{"formula": "hexagonal CaHgSn", "sg": "P6_3mc, #186", "xc": "r2SCAN", "compression modulus [GPa]": 50}